Relaxed structures from a DFT study of Fe on Si's site in SiC (P63mc)

They can include metastable forms and reference structures, such as a clean host or a free molecule. Learned potentials proposed many of the starting structures, and made any amorphous part.

A periodic cell (C48FeSi47, charge +2, net moment 2 μB), relaxed in HSE06 with forces of up to 0.12 eV/Å left:
96
Lattice="0 0 10.0772 9.2335 5.3309 0 0 10.6619 0" pbc="T T T"
C 1.537 2.664 1.882
C 4.601 2.66 1.886
C -0.001 5.344 1.886
C 3.067 5.321 1.886
C 6.145 5.324 1.889
C 1.536 8.007 1.885
C 4.622 7.994 1.887
C 7.682 8.006 1.881
C 0.003 10.65 1.881
C 3.089 10.655 1.885
C 6.162 10.655 1.885
C 7.695 13.333 1.888
Si 4.603 4.434 2.527
Si 7.654 4.436 2.543
Si 1.52 4.481 2.543
Si 3.078 7.108 2.528
Si 6.13 7.076 2.542
Fe 9.227 7.106 2.511
Si 1.583 9.767 2.542
Si 4.63 9.764 2.525
Si 7.71 9.814 2.541
Si 3.103 12.402 2.543
Si 6.156 12.438 2.528
Si 9.232 12.454 2.526
C 0 1.776 4.399
C 4.613 4.44 4.416
C 1.539 4.452 4.418
C 3.077 7.107 4.415
C 6.145 7.103 4.419
C 1.547 9.766 4.418
C 4.618 9.771 4.415
C 7.693 9.784 4.417
C 3.087 12.434 4.418
C 6.154 12.438 4.415
C 9.232 12.441 4.416
C 7.685 15.097 4.419
Si 1.58 2.689 5.027
Si 3.084 5.337 5.048
Si 1.54 7.986 5.046
Si 4.607 7.998 5.047
Si 7.653 8.021 5.026
Si 0.001 10.614 5.026
Si 3.087 10.656 5.05
Si 6.148 10.668 5.046
Si 4.625 13.33 5.047
Si 7.691 13.317 5.047
Si 0 5.34 5.05
Si 6.146 5.325 5.052
C 0.001 0.007 6.91
C 1.533 2.661 6.91
C 0 5.337 6.929
C 3.077 5.331 6.931
C 6.152 5.328 6.93
C 1.539 7.998 6.93
C 4.618 7.994 6.931
C 7.702 7.993 6.91
C 3.083 10.658 6.928
C 6.157 10.661 6.93
C 4.616 13.325 6.931
C 7.693 13.329 6.931
Si 0.002 3.562 7.536
Si 7.689 6.215 7.538
Si 6.155 8.886 7.55
Si 1.548 11.546 7.536
Si 3.081 3.555 7.551
Si 1.54 6.222 7.561
Si 4.615 6.218 7.562
Si 0.001 8.882 7.55
Si 3.081 8.883 7.561
Si 4.62 11.549 7.561
Si 7.695 11.553 7.561
Si 6.154 14.214 7.562
C 0.002 3.56 9.437
C 7.692 6.218 9.44
C 1.545 11.547 9.436
C 3.072 3.551 9.46
C 6.153 3.553 9.458
C 1.539 6.224 9.456
C 4.616 6.217 9.457
C 0 8.892 9.458
C 3.083 8.884 9.455
C 6.163 8.88 9.457
C 4.621 11.547 9.455
C 7.697 11.554 9.455
Si 0.002 0.016 10.025
Si 1.523 2.655 10.024
Si 7.71 7.99 10.025
Si 0 5.341 10.069
Si 3.072 5.333 10.073
Si 6.148 5.326 10.072
Si 1.543 8.001 10.071
Si 4.617 7.992 10.073
Si 3.087 10.657 10.068
Si 6.162 10.663 10.071
Si 4.615 13.32 10.073
Si 7.69 13.33 10.074

A periodic cell (C48FeSi47, charge +1, net moment 1 μB), relaxed in HSE06:
96
Lattice="0 0 10.0772 9.2335 5.3309 0 0 10.6619 0" pbc="T T T"
Si 7.692 13.33 -0.001
C 1.527 2.672 1.879
C 4.602 2.662 1.887
C 0 5.342 1.888
C 3.071 5.327 1.888
C 6.147 5.326 1.888
C 1.54 8.002 1.888
C 4.624 7.996 1.887
C 7.694 8.009 1.876
C 0 10.648 1.896
C 3.085 10.658 1.886
C 6.16 10.659 1.886
C 7.693 13.329 1.889
Si 4.605 4.438 2.524
Si 7.666 4.436 2.535
Si 1.525 4.466 2.536
Si 3.081 7.108 2.525
Si 6.147 7.087 2.532
Fe 9.227 7.101 2.505
Si 1.567 9.769 2.535
Si 4.625 9.769 2.522
Si 7.706 9.798 2.534
Si 3.081 12.417 2.533
Si 6.153 12.437 2.525
Si 9.232 12.449 2.523
C 1.539 4.446 4.418
C 4.615 4.441 4.416
C 0 7.108 4.416
C 3.078 7.105 4.416
C 6.148 7.104 4.415
C 9.232 7.101 4.406
C 1.546 9.765 4.418
C 4.618 9.772 4.415
C 7.693 9.779 4.418
C 3.084 12.434 4.415
C 6.155 12.438 4.415
C 7.688 15.096 4.418
Si 1.56 2.672 5.025
Si 0 5.335 5.045
Si 3.081 5.332 5.043
Si 6.151 5.327 5.044
Si 1.541 7.989 5.044
Si 4.612 7.997 5.042
Si 7.673 8.004 5.025
Si 0.001 10.633 5.028
Si 3.083 10.657 5.046
Si 6.153 10.665 5.043
Si 4.622 13.328 5.042
Si 7.694 13.32 5.044
C 0.001 0.003 6.916
C 1.536 2.663 6.915
C 4.617 2.665 6.928
C 0 5.334 6.927
C 3.078 5.331 6.929
C 6.153 5.329 6.927
C 1.539 7.996 6.93
C 4.616 7.995 6.928
C 7.698 7.995 6.915
C 3.08 10.661 6.928
C 6.156 10.663 6.928
C 7.694 13.327 6.931
Si 0.001 3.558 7.543
Si 7.693 6.217 7.543
Si 6.155 8.886 7.55
Si 1.543 11.548 7.546
Si 3.079 3.554 7.552
Si 6.156 3.553 7.559
Si 1.54 6.22 7.56
Si 4.617 6.219 7.559
Si 0.001 8.885 7.554
Si 3.08 8.884 7.56
Si 4.619 11.55 7.559
Si 7.696 11.551 7.56
C 0 3.559 9.439
C 7.694 6.219 9.443
C 1.542 11.549 9.444
C 3.074 3.553 9.454
C 6.154 3.554 9.455
C 1.539 6.223 9.455
C 4.616 6.218 9.454
C 0.001 8.892 9.458
C 3.082 8.886 9.454
C 6.159 8.885 9.451
C 4.619 11.55 9.454
C 7.697 11.554 9.454
Si 1.527 2.66 10.045
Si 7.702 7.993 10.042
Si 0 0.014 10.052
Si 4.614 2.663 10.074
Si 0 5.336 10.073
Si 3.074 5.332 10.075
Si 6.151 5.329 10.073
Si 1.542 8 10.075
Si 4.619 7.994 10.074
Si 3.083 10.66 10.072
Si 6.16 10.664 10.073

A periodic cell (C48FeSi47, net moment 4 μB), relaxed in HSE06:
96
Lattice="0 0 10.0772 9.2335 5.3309 0 0 10.6619 0" pbc="T T T"
Si 4.615 2.665 0
Si 0.001 5.33 -0.001
Si 3.076 5.329 0.001
Si 6.154 5.33 0
Si 1.54 7.998 0
Si 4.617 7.996 0
Si 6.159 10.661 -0.001
Si 7.696 13.329 0.001
C 1.538 2.665 1.884
C -0.001 5.338 1.889
C 3.073 5.327 1.889
C 6.149 5.326 1.89
C 1.541 8 1.889
C 4.616 7.994 1.889
C 7.686 7.999 1.884
C 3.084 10.658 1.887
C 6.158 10.662 1.888
C 4.611 13.323 1.889
C 7.694 13.329 1.889
C 9.232 15.987 1.883
Si 1.528 4.443 2.526
Si 4.61 4.438 2.521
Si 7.688 4.447 2.526
Si -0.001 7.114 2.519
Si 3.077 7.106 2.52
Si 6.154 7.099 2.525
Fe 9.229 7.106 2.505
Si 1.545 9.779 2.524
Si 4.621 9.769 2.518
Si 7.701 9.776 2.524
Si 3.073 12.429 2.525
Si 6.155 12.439 2.52
C 1.54 4.446 4.417
C 4.616 4.441 4.416
C 0 7.107 4.414
C 3.076 7.106 4.413
C 6.148 7.107 4.417
C 9.231 7.108 4.415
C 1.542 9.769 4.415
C 4.616 9.772 4.412
C 7.691 9.777 4.415
C 3.082 12.438 4.416
C 6.156 12.438 4.413
C 7.692 15.099 4.417
Si 1.539 2.665 5.026
Si -0.001 5.331 5.039
Si 3.079 5.331 5.039
Si 6.156 5.33 5.039
Si 1.54 7.995 5.038
Si 4.613 7.997 5.038
Si 7.693 7.997 5.027
Si 0.001 10.661 5.026
Si 3.079 10.661 5.038
Si 6.153 10.663 5.038
Si 4.619 13.326 5.039
Si 7.695 13.325 5.039
C 0 0 6.92
C 1.539 2.666 6.92
C 0.001 5.331 6.926
C 3.077 5.329 6.928
C 6.153 5.329 6.926
C 1.54 7.996 6.927
C 4.615 7.995 6.927
C 7.691 7.997 6.921
C 3.081 10.662 6.925
C 6.157 10.661 6.926
C 4.619 13.327 6.928
C 7.697 13.326 6.928
Si -0.001 3.553 7.55
Si 7.694 6.219 7.55
Si 1.54 11.55 7.549
Si 3.079 3.552 7.556
Si 1.54 6.22 7.558
Si 4.616 6.219 7.559
Si 0.002 8.887 7.556
Si 3.079 8.886 7.558
Si 6.155 8.885 7.557
Si 4.62 11.55 7.559
Si 7.697 11.55 7.559
Si 6.159 14.215 7.559
C 0.001 3.556 9.445
C 7.692 6.218 9.445
C 1.542 11.549 9.443
C 3.076 3.553 9.453
C 6.157 3.553 9.454
C 1.54 6.22 9.454
C 4.616 6.219 9.454
C 0.002 8.887 9.452
C 3.08 8.886 9.453
C 6.157 8.884 9.453
C 4.62 11.55 9.454
C 7.698 11.552 9.454
Si -0.001 0.008 10.067
Si 1.531 2.66 10.069
Si 7.7 7.992 10.069
Si 3.078 10.663 10.075

A periodic cell (C48FeSi47, charge -1, net moment 5 μB), relaxed in HSE06:
96
Lattice="0 0 10.0772 9.2335 5.3309 0 0 10.6619 0" pbc="T T T"
Si 1.55 2.671 0.007
Si 4.62 2.67 0.001
Si 0.001 5.324 0.003
Si 3.084 5.332 0.001
Si 6.162 5.333 0.004
Si 1.536 7.991 0.001
Si 4.612 8.002 0.002
Si 7.684 8.002 0.007
Si 0.001 10.648 0.006
Si 3.072 10.665 0.004
Si 6.149 10.663 0.001
Si 7.697 13.32 0.002
C 1.632 2.718 1.852
C -0.001 5.325 1.889
C 3.089 5.343 1.887
C 6.159 5.333 1.89
C 1.543 7.977 1.887
C 4.598 8.001 1.888
C 7.598 8.052 1.852
C 0 10.551 1.852
C 3.073 10.664 1.889
C 6.141 10.675 1.888
C 4.634 13.331 1.887
C 7.69 13.309 1.888
Si 3.08 1.788 2.511
Si 1.549 4.437 2.511
Si 4.62 4.444 2.514
Si 3.076 7.107 2.516
Si 6.151 7.119 2.512
Fe 9.231 7.107 2.521
Si 1.529 9.763 2.512
Si 4.609 9.776 2.514
Si 7.681 9.77 2.512
Si 6.155 12.438 2.516
Si 9.231 12.431 2.514
Si 7.703 15.095 2.512
C 3.078 1.779 4.413
C 1.542 4.443 4.412
C 4.619 4.444 4.412
C 3.077 7.109 4.411
C 6.153 7.11 4.412
C 1.536 9.771 4.413
C 4.614 9.774 4.412
C 7.691 9.772 4.412
C 6.154 12.437 4.412
C 9.232 12.435 4.412
C 7.694 15.1 4.412
C 9.232 7.108 4.524
Si 1.533 2.663 5.045
Si 4.616 2.665 5.032
Si 0 5.325 5.033
Si 3.079 5.331 5.033
Si 6.16 5.334 5.034
Si 9.232 5.337 5.045
Si 1.538 7.996 5.032
Si 4.617 7.996 5.034
Si 7.699 7.993 5.048
Si 3.073 10.664 5.032
Si 6.156 10.661 5.034
Si 7.694 13.326 5.034
C 1.55 2.671 6.94
C 4.62 2.667 6.921
C 0.001 5.328 6.924
C 3.082 5.335 6.921
C 6.158 5.331 6.925
C 1.539 7.992 6.921
C 4.612 7.999 6.923
C 7.684 8.002 6.943
C 0 10.648 6.94
C 3.075 10.664 6.924
C 6.151 10.664 6.922
C 7.693 13.321 6.922
Si 1.536 0.89 7.564
Si 0.002 3.551 7.564
Si 3.087 3.56 7.558
Si 1.541 6.217 7.555
Si 4.62 6.223 7.556
Si 7.698 6.22 7.564
Si 0 8.875 7.558
Si 3.074 8.886 7.556
Si 6.149 8.889 7.559
Si 7.694 11.546 7.555
Si 4.614 11.553 7.555
Si 6.159 14.216 7.556
C 3.094 3.563 9.44
C 0.001 8.867 9.44
C 6.142 8.893 9.441
C 4.613 11.554 9.45
C 1.538 0.89 9.455
C 0.002 3.551 9.455
C 1.542 6.214 9.45
C 4.623 6.224 9.451
C 7.698 6.221 9.455
C 3.073 8.887 9.45
C 7.694 11.544 9.45
C 6.163 14.217 9.451

A periodic cell (C48FeSi47, charge -2, net moment 4 μB), relaxed in HSE06 with forces of up to 0.10 eV/Å left:
96
Lattice="0 0 10.0772 9.2335 5.3309 0 0 10.6619 0" pbc="T T T"
Si 1.556 2.675 0.015
Si 4.623 2.674 0.004
Si 3.087 5.329 0.004
Si 6.168 5.338 0.007
Si 1.536 7.985 0.004
Si 4.613 8.002 0.005
Si 7.678 8.006 0.028
Si 0.001 10.641 0.018
Si 9.232 10.649 0.005
Si 3.068 10.666 0.004
Si 6.147 10.664 0.006
Si 7.701 13.323 0.003
C 1.666 2.731 1.834
C 7.567 8.069 1.849
C 0.007 10.517 1.836
C 3.095 5.344 1.889
C 6.164 5.336 1.89
C 1.55 7.964 1.89
C 4.588 8.004 1.89
C 3.071 10.663 1.887
C 6.134 10.687 1.891
C 9.231 10.652 1.889
C 4.644 13.334 1.889
C 7.691 13.303 1.888
Fe 0.004 1.779 2.526
Si 3.075 1.797 2.503
Si 1.552 4.421 2.502
Si 4.627 4.447 2.513
Si 0.001 7.095 2.511
Si 3.078 7.103 2.515
Si 6.155 7.13 2.507
Si 1.518 9.76 2.505
Si 4.605 9.779 2.512
Si 7.671 9.762 2.506
Si 6.156 12.443 2.515
Si 7.72 15.099 2.503
C 3.072 1.78 4.41
C 1.538 4.436 4.409
C 4.618 4.442 4.413
C 0 7.103 4.411
C 3.077 7.104 4.413
C 6.153 7.113 4.415
C 1.535 9.769 4.411
C 4.611 9.776 4.412
C 7.686 9.775 4.414
C 6.154 12.442 4.413
C 7.698 15.104 4.411
C 9.223 7.109 4.573
Si 1.514 2.654 5.047
Si 4.609 2.663 5.029
Si 3.072 5.324 5.028
Si 6.164 5.336 5.026
Si 9.232 5.353 5.047
Si 1.538 7.997 5.029
Si 4.618 7.996 5.028
Si 3.068 10.667 5.027
Si 6.154 10.663 5.03
Si 9.232 10.651 5.027
Si 7.697 13.331 5.026
Si 7.709 7.989 5.053
C 1.554 2.674 6.949
C 4.624 2.669 6.919
C 3.084 5.333 6.918
C 6.16 5.333 6.922
C 1.541 7.987 6.92
C 4.611 7.997 6.919
C 0 10.641 6.949
C 3.075 10.662 6.922
C 6.15 10.668 6.921
C 9.231 10.658 6.922
C 7.694 13.322 6.917
C 7.674 8.007 6.952
Si 1.535 0.89 7.567
Si -0.001 3.548 7.568
Si 3.087 3.558 7.558
Si 1.54 6.211 7.554
Si 4.621 6.222 7.556
Si 7.702 6.223 7.57
Si 0.003 8.872 7.558
Si 3.074 8.885 7.556
Si 6.144 8.893 7.563
Si 7.694 11.547 7.556
Si 4.612 11.555 7.554
Si 6.163 14.218 7.555
C 3.102 3.566 9.432
C 1.542 6.208 9.448
C 0.005 8.858 9.432
C 3.071 8.885 9.45
C 6.135 8.9 9.438
C 4.612 11.558 9.449
C 6.166 14.22 9.449
C 1.538 0.889 9.454
C -0.001 3.55 9.457
C 4.624 6.224 9.45
C 7.7 6.223 9.459
C 7.693 11.545 9.45

A periodic cell (C48FeSi47, charge -4, net moment 2 μB), relaxed in HSE06:
96
Lattice="0 0 10.0772 9.2335 5.3309 0 0 10.6619 0" pbc="T T T"
Si 0.001 0.004 0.027
Si 1.534 2.663 0.038
Si 0.003 5.318 0.001
Si 3.085 5.334 0.006
Si 6.173 5.339 0.001
Si 1.539 7.99 0.003
Si 4.615 8.003 0.008
Si 7.702 7.992 0.029
Si 3.069 10.668 0.001
Si 6.15 10.662 0.004
Si 4.625 13.331 0.005
Si 7.7 13.323 0.007
C 1.673 2.741 1.849
C 7.563 8.063 1.836
C 9.227 15.843 1.834
C 0 5.325 1.889
C 6.159 5.332 1.889
C 3.094 5.353 1.89
C 1.545 7.972 1.89
C 4.589 8 1.891
C 3.074 10.663 1.889
C 6.138 10.678 1.891
C 4.646 13.329 1.89
C 7.684 13.301 1.891
Si 3.07 1.803 2.508
Si 1.559 4.422 2.505
Si 4.617 4.443 2.515
Si 3.076 7.108 2.507
Si 6.156 7.134 2.506
Fe 9.231 7.102 2.521
Si 7.673 9.747 2.505
Si 1.505 9.769 2.506
Si 4.611 9.769 2.512
Si 6.156 12.435 2.507
Si 9.227 12.436 2.514
Si 7.719 15.092 2.504
C 3.077 1.78 4.414
C 1.54 4.443 4.413
C 4.615 4.443 4.412
C 3.075 7.109 4.41
C 6.152 7.111 4.413
C 1.533 9.771 4.41
C 4.609 9.774 4.412
C 7.688 9.772 4.409
C 6.154 12.438 4.411
C 9.229 12.434 4.412
C 7.694 15.103 4.412
C 0.003 1.783 4.567
Si 0 0.027 5.045
Si 4.613 2.665 5.035
Si 3.075 5.33 5.035
Si 6.163 5.336 5.03
Si 1.535 8 5.032
Si 4.619 7.996 5.035
Si 7.715 7.986 5.047
Si 3.067 10.668 5.03
Si 6.156 10.659 5.033
Si 9.232 10.652 5.03
Si 7.695 13.332 5.034
Si 1.522 2.657 5.052
C 1.556 2.675 6.949
C 3.08 5.333 6.924
C 6.155 5.33 6.92
C 1.537 7.988 6.92
C 4.606 7.996 6.924
C 7.673 8.007 6.945
C 3.073 10.662 6.92
C 6.147 10.664 6.92
C 9.231 10.657 6.919
C 4.621 13.328 6.923
C 7.689 13.318 6.923
C 9.232 15.969 6.944
Si 1.534 0.889 7.562
Si 3.088 3.559 7.564
Si 6.16 3.558 7.554
Si 1.539 6.214 7.552
Si 4.623 6.22 7.554
Si 7.699 6.221 7.558
Si 0.001 8.874 7.559
Si 3.071 8.889 7.553
Si 6.147 8.89 7.56
Si 9.232 8.88 7.562
Si 7.695 11.541 7.552
Si 4.612 11.552 7.551
C 0.004 3.559 9.448
C 3.098 3.563 9.442
C 1.544 6.214 9.448
C 7.698 6.22 9.443
C 0.006 8.865 9.433
C 3.076 8.888 9.448
C 6.143 8.896 9.435
C 1.546 11.55 9.448
C 7.698 11.545 9.449
C 4.616 11.555 9.448
C 4.628 6.225 9.451
C 6.168 14.221 9.451

A periodic cell (C48FeSi47, charge -3, net moment 3 μB), relaxed in HSE06:
96
Lattice="0 0 10.0772 9.2335 5.3309 0 0 10.6619 0" pbc="T T T"
Si 1.554 2.674 0.019
Si 4.624 2.674 0.003
Si 0.003 5.321 0.003
Si 3.089 5.332 0.003
Si 6.17 5.339 0.003
Si 1.537 7.992 0.002
Si 4.617 8.005 0.003
Si 7.681 8.006 0.011
Si 0.002 10.645 0.011
Si 3.071 10.669 0.002
Si 6.151 10.662 0.002
Si 7.703 13.323 0.002
C 1.665 2.738 1.842
C 7.565 8.062 1.83
C 9.226 15.848 1.83
C 6.156 5.331 1.89
C 3.091 5.351 1.891
C 1.545 7.973 1.891
C 4.589 8 1.891
C 3.073 10.663 1.889
C 6.139 10.678 1.891
C 9.232 10.657 1.889
C 4.642 13.328 1.891
C 7.684 13.302 1.89
Si 3.071 1.797 2.509
Si 1.552 4.426 2.509
Si 4.619 4.444 2.516
Si 3.075 7.108 2.517
Si 6.158 7.127 2.508
Fe 9.23 7.106 2.531
Si 7.679 9.75 2.506
Si 1.511 9.771 2.506
Si 4.607 9.775 2.515
Si 6.154 12.436 2.518
Si 9.23 12.43 2.515
Si 7.713 15.097 2.508
C 3.08 1.78 4.413
C 1.542 4.442 4.414
C 4.618 4.443 4.413
C 3.077 7.108 4.412
C 6.153 7.112 4.412
C 1.534 9.769 4.41
C 4.611 9.775 4.412
C 7.688 9.771 4.41
C 6.155 12.438 4.412
C 9.232 12.433 4.412
C 7.697 15.101 4.413
C 0.004 1.779 4.573
Si 0.002 0.024 5.05
Si 4.615 2.664 5.038
Si 0 5.32 5.033
Si 3.076 5.33 5.037
Si 6.165 5.336 5.034
Si 1.538 7.997 5.035
Si 4.619 7.996 5.036
Si 7.716 7.986 5.05
Si 3.068 10.667 5.033
Si 6.156 10.66 5.035
Si 7.695 13.329 5.036
Si 1.524 2.656 5.055
C 1.556 2.675 6.949
C 4.62 2.667 6.924
C 3.081 5.333 6.924
C 6.154 5.33 6.924
C 1.537 7.986 6.921
C 4.606 7.997 6.923
C 7.671 8.007 6.947
C 3.071 10.661 6.925
C 6.146 10.665 6.921
C 9.23 10.656 6.924
C 7.69 13.317 6.923
C 9.231 15.967 6.947
Si 1.539 6.212 7.549
Si 4.612 11.553 7.55
Si 1.533 0.89 7.558
Si 3.089 3.56 7.559
Si 6.161 3.556 7.551
Si 4.622 6.222 7.551
Si 7.7 6.222 7.554
Si 0.001 8.871 7.555
Si 3.071 8.887 7.551
Si 6.144 8.891 7.555
Si 9.232 8.877 7.558
Si 7.693 11.543 7.551
C 3.102 3.567 9.438
C 7.7 6.222 9.447
C 0.005 8.862 9.432
C 6.138 8.9 9.432
C 1.543 0.891 9.452
C 0.004 3.555 9.452
C 1.546 6.215 9.45
C 4.626 6.227 9.451
C 3.076 8.888 9.45
C 7.696 11.546 9.45
C 4.617 11.558 9.45
C 6.168 14.219 9.451

A periodic cell (C48FeSi47, net moment 2 μB), relaxed in HSE06:
96
Lattice="0 0 10.0772 9.2335 5.3309 0 0 10.6619 0" pbc="T T T"
Si 6.158 5.333 0.002
Si 1.543 7.999 0.002
Si 4.621 7.998 0.002
Si 6.159 10.664 0
Si 7.696 13.33 0.004
C 1.595 2.71 1.806
C 0.002 5.341 1.886
C 3.083 5.339 1.883
C 6.154 5.33 1.892
C 1.543 7.999 1.889
C 4.62 7.999 1.89
C 7.668 8.021 1.877
C 3.083 10.661 1.885
C 6.158 10.665 1.888
C 4.621 13.328 1.882
C 7.695 13.328 1.892
C 9.231 15.952 1.892
Fe 0.051 1.802 2.543
Si 3.075 1.778 2.502
Si 1.54 4.447 2.502
Si 4.613 4.442 2.517
Si 7.684 4.442 2.536
Si 0 7.113 2.52
Si 3.082 7.11 2.521
Si 6.157 7.099 2.532
Si 1.555 9.772 2.535
Si 4.621 9.773 2.519
Si 7.704 9.788 2.531
Si 6.157 12.44 2.521
C 3.068 1.773 4.401
C 1.531 4.434 4.401
C 4.611 4.439 4.411
C 3.07 7.104 4.413
C 6.139 7.102 4.42
C 1.534 9.767 4.423
C 4.612 9.77 4.414
C 7.69 9.769 4.42
C 6.149 12.432 4.413
C 9.228 12.436 4.414
C 7.682 15.089 4.424
C 9.184 7.07 4.487
Si 1.526 2.654 5.022
Si 4.61 2.661 5.03
Si 3.071 5.325 5.031
Si 6.148 5.325 5.042
Si 1.534 7.992 5.042
Si 4.606 7.994 5.04
Si 7.673 7.986 5.049
Si 3.073 10.66 5.036
Si 6.151 10.658 5.04
Si 9.231 10.658 5.035
Si 7.688 13.318 5.043
Si 9.217 15.972 5.055
C 1.534 2.663 6.917
C -0.001 5.33 6.922
C 3.076 5.332 6.917
C 6.152 5.329 6.929
C 1.537 7.993 6.931
C 4.613 7.996 6.928
C 7.683 7.998 6.937
C 3.078 10.661 6.923
C 6.154 10.66 6.928
C 4.618 13.323 6.917
C 7.694 13.323 6.931
C 9.231 15.98 6.941
Si 3.083 3.556 7.54
Si 9.231 8.886 7.549
Si 1.539 6.217 7.556
Si 4.615 6.219 7.557
Si 7.693 6.218 7.559
Si 0 8.88 7.566
Si 3.077 8.885 7.558
Si 6.151 8.885 7.563
Si 1.539 11.547 7.551
Si 4.616 11.55 7.556
Si 7.694 11.548 7.559
Si 6.155 14.214 7.557
C 1.546 0.893 9.443
C 0.007 3.561 9.439
C 3.095 3.564 9.421
C 6.161 3.556 9.453
C 1.542 6.222 9.452
C 4.622 6.224 9.452
C 7.698 6.221 9.454
C 0.004 8.887 9.463
C 3.082 8.887 9.454
C 6.159 8.888 9.457
C 4.62 11.552 9.451
C 7.697 11.553 9.454
Si 1.556 2.679 10.042
Si 0.007 0.017 10.073
Si 4.618 2.669 10.069
Si 0.002 5.333 10.073
Si 3.083 5.332 10.069
Si 7.711 7.997 10.066
Si 3.079 10.664 10.073

A periodic cell (C48FeSi47, net moment 4 μB), relaxed in HSE06 with forces of up to 0.19 eV/Å left:
96
Lattice="0 0 10.0772 9.2335 5.3309 0 0 10.6619 0" pbc="T T T"
Si 4.616 2.665 0
Si 3.079 5.334 0
Si 3.075 10.665 0.001
Si 7.693 13.325 -0.001
C 7.621 8.006 1.827
C 1.605 2.722 1.859
C 0.008 5.334 1.887
C 6.141 5.321 1.886
C 3.081 5.352 1.889
C 1.531 8.011 1.888
C 4.607 8.001 1.886
C 6.161 10.648 1.886
C 3.077 10.669 1.891
C 4.625 13.32 1.888
C 7.687 13.312 1.888
C 9.189 15.918 1.853
Fe 0.002 1.78 2.52
Si 3.079 1.787 2.526
Si 4.606 4.437 2.52
Si 1.552 4.45 2.522
Si 3.075 7.118 2.522
Si 6.139 7.091 2.52
Si 1.54 9.788 2.533
Si 4.615 9.771 2.521
Si 7.715 9.771 2.523
Si 6.158 12.427 2.522
Si 9.23 12.441 2.52
Si 7.669 15.086 2.526
C 1.543 4.446 4.417
C 4.615 4.44 4.413
C -0.001 7.107 4.414
C 3.078 7.11 4.414
C 6.156 7.105 4.412
C 1.537 9.773 4.42
C 4.616 9.771 4.414
C 7.699 9.767 4.413
C 3.081 12.44 4.418
C 6.156 12.432 4.413
C 7.69 15.097 4.417
C 0.016 1.767 4.496
Si 1.544 2.666 5.047
Si 0.005 5.33 5.038
Si 3.079 5.333 5.039
Si 6.154 5.328 5.038
Si 9.23 5.329 5.049
Si 1.539 7.996 5.038
Si 4.617 7.995 5.038
Si 7.698 7.989 5.042
Si 3.078 10.664 5.04
Si 6.157 10.657 5.037
Si 4.619 13.325 5.038
Si 7.693 13.323 5.039
C 1.552 2.672 6.938
C 0.001 5.332 6.925
C 3.081 5.335 6.926
C 6.155 5.329 6.925
C 1.54 7.994 6.926
C 4.616 7.997 6.925
C 7.693 7.999 6.931
C 0.001 10.648 6.937
C 3.077 10.661 6.928
C 6.154 10.663 6.924
C 4.62 13.326 6.925
C 7.693 13.324 6.926
Si 7.696 6.217 7.548
Si 1.539 0.891 7.558
Si 0.006 3.555 7.554
Si 3.087 3.56 7.559
Si 1.541 6.219 7.558
Si 4.619 6.22 7.557
Si 0 8.877 7.557
Si 3.077 8.885 7.557
Si 6.153 8.888 7.551
Si 7.695 11.548 7.557
Si 4.616 11.551 7.558
Si 6.156 14.214 7.557
C 0.004 3.558 9.446
C 3.09 3.562 9.445
C 7.687 6.216 9.44
C 6.149 8.89 9.439
C 9.232 14.208 9.448
C 1.54 0.893 9.454
C 1.541 6.223 9.455
C 4.618 6.224 9.452
C 3.078 8.888 9.453
C 7.696 11.549 9.452
C 4.618 11.55 9.454
C 6.157 14.214 9.452
Si 7.692 7.996 10.039
Si 1.546 2.675 10.074
Si 0.002 5.331 10.075
Si 6.152 5.328 10.073
Si 9.226 5.334 10.051
Si 1.538 8.002 10.075
Si 4.616 7.999 10.074
Si 6.157 10.66 10.073

A periodic cell (C48FeSi47, charge +1, net moment 3 μB), relaxed in HSE06 with forces of up to 0.14 eV/Å left:
96
Lattice="0 0 10.0772 9.2335 5.3309 0 0 10.6619 0" pbc="T T T"
Si 6.153 5.33 -0.001
Si 7.693 13.331 0.002
C 1.574 2.702 1.828
C 0.005 5.344 1.884
C 3.079 5.339 1.881
C 6.15 5.325 1.892
C 1.539 8.007 1.888
C 4.62 7.999 1.888
C 7.653 8.019 1.873
C 3.084 10.662 1.886
C 6.162 10.656 1.885
C 4.615 13.324 1.881
C 7.693 13.324 1.891
C 9.22 15.942 1.893
Fe 0.017 1.787 2.518
Si 4.607 4.437 2.52
Si 7.663 4.427 2.547
Si 1.54 4.459 2.51
Si 0 7.118 2.525
Si 3.081 7.111 2.525
Si 6.136 7.084 2.542
Si 1.57 9.772 2.545
Si 4.624 9.77 2.523
Si 7.714 9.804 2.538
Si 3.083 12.432 2.513
Si 6.155 12.436 2.525
C 1.535 4.442 4.401
C 4.611 4.438 4.412
C 3.073 7.106 4.414
C 6.14 7.101 4.423
C 1.538 9.768 4.426
C 4.615 9.771 4.415
C 7.692 9.771 4.42
C 3.075 12.434 4.402
C 6.151 12.433 4.414
C 9.231 12.437 4.416
C 7.68 15.089 4.428
C 9.195 7.072 4.451
Si 1.549 2.669 5.013
Si 0.002 5.331 5.041
Si 3.075 5.33 5.035
Si 6.144 5.322 5.05
Si 1.537 7.989 5.046
Si 4.605 7.997 5.045
Si 7.662 7.998 5.044
Si 3.08 10.66 5.043
Si 6.151 10.661 5.044
Si 4.615 13.324 5.035
Si 7.69 13.313 5.048
Si 9.22 15.957 5.052
C 1.531 2.659 6.905
C 0 5.333 6.924
C 3.076 5.333 6.92
C 6.153 5.329 6.932
C 1.539 7.996 6.933
C 4.616 7.996 6.931
C 7.691 7.995 6.929
C 3.08 10.66 6.926
C 6.156 10.661 6.93
C 4.618 13.324 6.919
C 7.694 13.326 6.934
C 9.232 15.985 6.936
Si 0.002 3.558 7.542
Si 3.083 3.556 7.536
Si 1.544 11.548 7.546
Si 1.54 6.219 7.558
Si 4.615 6.219 7.559
Si 7.691 6.216 7.553
Si 0.001 8.879 7.564
Si 3.079 8.884 7.56
Si 6.153 8.887 7.558
Si 4.618 11.55 7.557
Si 7.696 11.55 7.56
Si 6.154 14.213 7.56
C 1.549 0.895 9.443
C 0.011 3.563 9.436
C 3.09 3.562 9.425
C 6.159 3.556 9.455
C 1.542 6.225 9.453
C 4.621 6.221 9.454
C 7.696 6.221 9.452
C 0.003 8.892 9.468
C 3.084 8.887 9.455
C 6.162 8.885 9.46
C 4.622 11.55 9.453
C 7.699 11.555 9.455
Si 1.554 2.678 10.038
Si 7.717 7.999 10.04
Si 0.009 0.022 10.05
Si 4.616 2.667 10.067
Si 0.003 5.339 10.07
Si 3.08 5.333 10.068
Si 1.545 8.001 10.076
Si 4.62 7.994 10.076
Si 3.084 10.662 10.071
Si 6.161 10.666 10.073
